First-principles data

Q: What does HSE06@PBE give for the CuPt-ordered Ga2PAs (11-20) surface (4.0 Å film)?
A: The E_vac − E_VBM is 5.83 eV.